Simulation summary

| Crystal | Space group | System | Method | E_C − E_D for As (HSE06) [eV] | E_A − E_VBM of the defect (HSE06) [eV] | Deepest defect level from the nearest band edge (HSE06) [eV] |
|---|---|---|---|---|---|---|
| GaAlGeO5 | Pnma | substitutional As impurity at the Ge site (AsGe) | the study of a defect in HSE06 (with r2SCAN's lattice and size correction) | 0.89 | 3.39 | 0.89 |